Computed values

| Crystal | System | Method | Mayer bond order of the extra carbon–zinc bond connecting the two reactant fragments | net Hirshfeld charge on the first reactant moiety [e] |
|---|---|---|---|---|
| intermediate formed when B(CH3)3 undergoes gas-phase ligand exchange with Zn(C2H5)2 to yield B(CH2CH3)(CH3)2 and Zn(C2H5)(CH3) | singlet, with both the old and the new bonds | ωB97X-D3(BJ) | 0.20 | -0.25 |